DFT results

a single Cu adatom at an A step (with a square microfacet), with Co in every second site of its edge, of Cu(111) by transition-state theory on PBEsol (remark: the same calculation in r2SCAN+rVV10 missed its lab check on barriers; the added element's arrangement is assumed) => hopping rate per path along the step edge, at its foot, at 25 °C 300000 s⁻¹, hopping rate per path along the step edge, at its foot, at 100 °C 8.2e+06 s⁻¹, hopping rate per path along the step edge, at its foot, at 250 °C 3.5e+08 s⁻¹, hopping rate per path along the step edge, at its foot, at 400 °C 2.8e+09 s⁻¹
a single Ru adatom at a B step (with a triangular microfacet) of Rh(111) by transition-state theory on PBEsol (remark: the same calculation in r2SCAN+rVV10 missed its lab check on barriers; the adatom is metastable, as it's lower once it enters or rearranges the surface; functionals disagree on its spin) => hopping rate per path along the step edge, at its foot, at 25 °C 20 s⁻¹, hopping rate per path along the step edge, at its foot, at 100 °C 3000 s⁻¹, hopping rate per path along the step edge, at its foot, at 250 °C 920000 s⁻¹, hopping rate per path along the step edge, at its foot, at 400 °C 2.2e+07 s⁻¹
single Ir adatom at an A-type step on Ir(111) with Mg in every other edge site by transition-state theory on RPBE with r²SCAN+rVV10's prefactor (remark: the same calculation in r2SCAN+rVV10 missed its lab check on barriers; the adatom is metastable, as it's lower once it enters or rearranges the surface; the added element's arrangement is assumed) => hopping rate per path along the step edge, at its foot, at 25 °C 2.2e-10 s⁻¹, hopping rate per path along the step edge, at its foot, at 100 °C 6.4e-06 s⁻¹, hopping rate per path along the step edge, at its foot, at 250 °C 0.79 s⁻¹, hopping rate per path along the step edge, at its foot, at 400 °C 520 s⁻¹
Ru/Ru(0001), single adatom at a B-type step by transition-state theory on r²SCAN+rVV10 with PBEsol's prefactor (remark: this method missed its lab check on barriers; the program warned about an electronic state; functionals disagree on its spin; the slab's magnetism may be an artefact) => hopping rate per path along the step edge, at its foot, at 25 °C 12 s⁻¹, hopping rate per path along the step edge, at its foot, at 100 °C 2000 s⁻¹, hopping rate per path along the step edge, at its foot, at 250 °C 670000 s⁻¹, hopping rate per path along the step edge, at its foot, at 400 °C 1.7e+07 s⁻¹